Computed values

TeAsI (C2/m, #12)
functional: vdW-DF
average electron effective mass: 0.33 m₀

CsIF6 (R-3)
functional: hybrid DFT (HSE06)
remark: doubtful: two programs disagree under PBEsol
average nearest-neighbor distance: 2.130 Å